Compound	Space group	Case	Theory	Result
Hf2S3O	P2_1	biaxially strained by -0.8% in the (100) plane	GGA-PBE	cell volume per atom 19.0 Å³ per atom
Hf5SiN8	F-43m	-	r2SCAN+rVV10	effective mass of electrons 0.42 m_e
ordered YTa0.5Nb0.5O4	Immm	under 5 GPa pressure	GGA-PBE	maximum first-shell bond length around tantalum 2.045 Å; relative change in volume ΔV/V0 -2.808 %
ReSnS2Te2	Imm2	+1% biaxial strain in the (100) plane, other dimensions held	r²SCAN	density of states within about 0.4 eV of the Fermi energy 0.352 states/eV per atom; strain energy Es 0.764 meV/atom; half-trace of the in-plane stress tensor (compression negative) 0.553 GPa